DFT (LDA) predicts that monoclinic Sn$_{4}$Cu$_{3}$Au in C2 has a N(E) within ~0.4 eV of E$_{F}$ of 0.318 states/eV per atom. DFT-r2SCAN predicts that monoclinic CrMo$_{6}$WN$_{8}$ in Pm (-2% isotropic strain within the (001) plane) has a N(E) within ~0.4 eV of E$_{F}$ of 0.414 states/eV per atom. DFT-PBEsol gives orthorhombic AlW$_{2}$N$_{3}$ in Immm a N(E) within ~0.4 eV of E$_{F}$ of 0.243 states/eV per atom. DFT-PBE predicts that MnOTe in Imm2 has a N(E) within ~0.4 eV of E$_{F}$ of 0.414 states/eV per atom and a maximum atom-resolved spin moment of 2.810 Bohr magnetons.